Calculated properties

Within RPBE + Boltzmann transport with electron-phonon scattering, tetragonal ZrH2 (remark: the same calculation in r2SCAN missed its lab check on Hall coefficients for a constant mean free path) is found to have an ordinary weak-field Hall coefficient at 295 K (negative if electron-like) (field along a) of -5.56 ×10⁻¹⁰ m³/C, an ordinary weak-field Hall coefficient at 295 K (negative if electron-like) (field along c) of -13.0 ×10⁻¹⁰ m³/C, an ordinary weak-field Hall coefficient at 295 K (negative if electron-like) (averaged over directions) of -8.03 ×10⁻¹⁰ m³/C and a phonon-limited Hall mobility at 295 K (from the means over directions) of 51 cm²/(V s).
In3S4 [Fd-3m] (r2SCAN structure) was studied in r2SCAN with spin–orbit coupling + Boltzmann transport with a constant mean free path (remark: the same calculation in r2SCAN missed its lab check), where its ordinary weak-field Hall coefficient at 295 K (negative if electron-like) equals -8.96 ×10⁻¹⁰ m³/C.
Nb2CS MAX phase (r2SCAN structure) was studied in LAK + Boltzmann transport with a constant relaxation time (remark: the same calculation in r2SCAN missed its lab check on Hall coefficients for a constant mean free path; a component's sign depends on the scattering that is assumed; so anisotropic that a polycrystal's value can lie far from the mean), where its ordinary weak-field Hall coefficient at 295 K (negative if electron-like) (field along a) equals -0.059 ×10⁻¹⁰ m³/C, its ordinary weak-field Hall coefficient at 295 K (negative if electron-like) (field along c) equals 1.27 ×10⁻¹⁰ m³/C and its ordinary weak-field Hall coefficient at 295 K (negative if electron-like) (averaged over directions) equals 0.385 ×10⁻¹⁰ m³/C.
bcc V (r2SCAN structure) was studied in PBEsol + Boltzmann transport with a constant relaxation time (remark: the same calculation in r2SCAN missed its lab check on Hall coefficients for a constant mean free path), where its ordinary weak-field Hall coefficient at 295 K (negative if electron-like) equals 0.709 ×10⁻¹⁰ m³/C.
Within PBEsol + Boltzmann transport with a constant relaxation time, NiTiAs [Pnma, No. 62] (r2SCAN structure, axes b < a < c) (remark: the same calculation in r2SCAN missed its lab check on Hall coefficients for a constant mean free path; a component's sign depends on the scattering that is assumed) is found to have an ordinary weak-field Hall coefficient at 295 K (negative if electron-like) (field along a) of 0.778 ×10⁻¹⁰ m³/C, an ordinary weak-field Hall coefficient at 295 K (negative if electron-like) (field along b) of -0.860 ×10⁻¹⁰ m³/C, an ordinary weak-field Hall coefficient at 295 K (negative if electron-like) (field along c) of -0.658 ×10⁻¹⁰ m³/C and an ordinary weak-field Hall coefficient at 295 K (negative if electron-like) (averaged over directions) of -0.247 ×10⁻¹⁰ m³/C.
Within r2SCAN with spin–orbit coupling + Boltzmann transport with a constant mean free path, In7Pt3 [Im-3m, No. 229] (r2SCAN structure) (remark: the same calculation in r2SCAN missed its lab check; the mean Hall coefficient's sign depends on the scattering that is assumed) is found to have an ordinary weak-field Hall coefficient at 295 K (negative if electron-like) of 2.31 ×10⁻¹⁰ m³/C.
Within r2SCAN + Boltzmann transport with a constant mean free path, LuOs2 [P63/mmc] (r2SCAN structure) (remark: this method missed its lab check; a component's sign depends on the scattering that is assumed; so anisotropic that a polycrystal's value can lie far from the mean) is found to have an ordinary weak-field Hall coefficient at 295 K (negative if electron-like) (field along a) of 1.23 ×10⁻¹⁰ m³/C, an ordinary weak-field Hall coefficient at 295 K (negative if electron-like) (field along c) of 1.73 ×10⁻¹⁰ m³/C and an ordinary weak-field Hall coefficient at 295 K (negative if electron-like) (averaged over directions) of 1.40 ×10⁻¹⁰ m³/C.
Ir2YSi2 [P4/nmm, No. 129] (r2SCAN structure) was studied in LAK + Boltzmann transport with a constant mean free path (remark: the same calculation in r2SCAN missed its lab check; so anisotropic that a polycrystal's value can lie far from the mean), where its ordinary weak-field Hall coefficient at 295 K (negative if electron-like) (field along a) equals 4.23 ×10⁻¹⁰ m³/C, its ordinary weak-field Hall coefficient at 295 K (negative if electron-like) (field along c) equals -0.157 ×10⁻¹⁰ m³/C and its ordinary weak-field Hall coefficient at 295 K (negative if electron-like) (averaged over directions) equals 2.77 ×10⁻¹⁰ m³/C.
rock-salt SnAs (r2SCAN structure) was studied in r2SCAN + Boltzmann transport with a constant relaxation time (remark: this method missed its lab check on Hall coefficients for a constant mean free path), where its ordinary weak-field Hall coefficient at 295 K (negative if electron-like) equals -1.97 ×10⁻¹⁰ m³/C.
AuLa [Cmcm, No. 63] (r2SCAN structure, axes a < c < b) was studied in r2SCAN + Boltzmann transport with a constant mean free path (remark: this method missed its lab check; the mean Hall coefficient's sign depends on the scattering that is assumed; the bands' parts of the mean Hall coefficient nearly cancel, so unequal scattering could change even its sign), where its ordinary weak-field Hall coefficient at 295 K (negative if electron-like) (field along a) equals 1.08 ×10⁻¹⁰ m³/C, its ordinary weak-field Hall coefficient at 295 K (negative if electron-like) (field along b) equals -0.360 ×10⁻¹⁰ m³/C, its ordinary weak-field Hall coefficient at 295 K (negative if electron-like) (field along c) equals 2.06 ×10⁻¹⁰ m³/C and its ordinary weak-field Hall coefficient at 295 K (negative if electron-like) (averaged over directions) equals 0.927 ×10⁻¹⁰ m³/C.
Within r2SCAN + Boltzmann transport with a constant mean free path, shandite (Pb2Ni3S2) (r2SCAN structure) (remark: this method missed its lab check; the bands' parts of the mean Hall coefficient nearly cancel, so unequal scattering could change even its sign) is found to have an ordinary weak-field Hall coefficient at 295 K (negative if electron-like) (field along a) of -5.17 ×10⁻¹⁰ m³/C, an ordinary weak-field Hall coefficient at 295 K (negative if electron-like) (field along c) of -5.65 ×10⁻¹⁰ m³/C and an ordinary weak-field Hall coefficient at 295 K (negative if electron-like) (averaged over directions) of -5.33 ×10⁻¹⁰ m³/C.
Within PBEsol + Boltzmann transport with a constant relaxation time, In3Ir [P4_2/mnm, No. 136] (r2SCAN structure) (remark: the same calculation in r2SCAN missed its lab check on Hall coefficients for a constant mean free path; the mean Hall coefficient's sign depends on the scattering that is assumed) is found to have an ordinary weak-field Hall coefficient at 295 K (negative if electron-like) (field along a) of -0.315 ×10⁻¹⁰ m³/C, an ordinary weak-field Hall coefficient at 295 K (negative if electron-like) (field along c) of -22.8 ×10⁻¹⁰ m³/C and an ordinary weak-field Hall coefficient at 295 K (negative if electron-like) (averaged over directions) of -7.80 ×10⁻¹⁰ m³/C.
LaIr4B4 [P42/n] (r2SCAN structure) was studied in LAK + Boltzmann transport with a constant relaxation time (remark: the same calculation in r2SCAN missed its lab check on Hall coefficients for a constant mean free path; so anisotropic that a polycrystal's value can lie far from the mean), where its ordinary weak-field Hall coefficient at 295 K (negative if electron-like) (field along a) equals 4.44 ×10⁻¹⁰ m³/C, its ordinary weak-field Hall coefficient at 295 K (negative if electron-like) (field along c) equals -27.1 ×10⁻¹⁰ m³/C and its ordinary weak-field Hall coefficient at 295 K (negative if electron-like) (averaged over directions) equals -6.08 ×10⁻¹⁰ m³/C.
Within LAK + Boltzmann transport with a constant relaxation time, CoHfP [Pnma, No. 62] (r2SCAN structure, axes b < a < c) (remark: the same calculation in r2SCAN missed its lab check on Hall coefficients for a constant mean free path; its Fermi surface is small, so slight doping could change this greatly) is found to have an ordinary weak-field Hall coefficient at 295 K (negative if electron-like) (field along a) of -256 ×10⁻¹⁰ m³/C, an ordinary weak-field Hall coefficient at 295 K (negative if electron-like) (field along b) of 15.5 ×10⁻¹⁰ m³/C, an ordinary weak-field Hall coefficient at 295 K (negative if electron-like) (field along c) of 117 ×10⁻¹⁰ m³/C and an ordinary weak-field Hall coefficient at 295 K (negative if electron-like) (averaged over directions) of -41.1 ×10⁻¹⁰ m³/C.
ilmenite-type BiAgO3 (r2SCAN structure) was studied in r2SCAN + Boltzmann transport with a constant relaxation time (remark: this method missed its lab check on Hall coefficients for a constant mean free path; its Fermi surface is small, so slight doping could change this greatly), where its ordinary weak-field Hall coefficient at 295 K (negative if electron-like) (field along a) equals -222 ×10⁻¹⁰ m³/C, its ordinary weak-field Hall coefficient at 295 K (negative if electron-like) (field along c) equals -259 ×10⁻¹⁰ m³/C and its ordinary weak-field Hall coefficient at 295 K (negative if electron-like) (averaged over directions) equals -234 ×10⁻¹⁰ m³/C.
Within r2SCAN + Boltzmann transport with a constant relaxation time, Ni12SrB6 [R-3m, No. 166] (r2SCAN structure) (remark: this method missed its lab check on Hall coefficients for a constant mean free path) is found to have an ordinary weak-field Hall coefficient at 295 K (negative if electron-like) (field along a) of -1.34 ×10⁻¹⁰ m³/C, an ordinary weak-field Hall coefficient at 295 K (negative if electron-like) (field along c) of -0.820 ×10⁻¹⁰ m³/C and an ordinary weak-field Hall coefficient at 295 K (negative if electron-like) (averaged over directions) of -1.17 ×10⁻¹⁰ m³/C.